First-principles data

Compound  Space group  Method  V/N [Å³/atom]
BaCuAgO2  C2/c  AM05  17.2
ZrNiGe  P63mc  GGA-PBEsol  15.5